compound & functional & E − E(unstrained binaries) [meV per cation] \\
\hline
Al$_{29}$Ga$_{19}$N$_{48}$ containing tin as an impurity & HSE (32% exact exchange) & 11 \\
S defect in Al$_{38}$Ga$_{10}$N$_{48}$ (−1% strain) & HSE (32% exact exchange) & 21 \\
Al$_{24}$Ga$_{24}$N$_{48}$ containing tin as an impurity & HSE (32% exact exchange) & 11 \\
Se defect in Al$_{48}$N$_{48}$ (+1% strain) & HSE (32% exact exchange) & -2 \\